Y₅Ge₄(010) surface (Cmce) / r²SCAN / surface energy 1.25 J/m2
WBAs(010) surface (Cmcm) / r²SCAN / surface energy 0.11 J/m2